DFT results

[GGA-PBEsol] CaGeSeO₆ in P312 (remark: doubtful): hole mass (harmonic mean over directions) = 5.511 m_e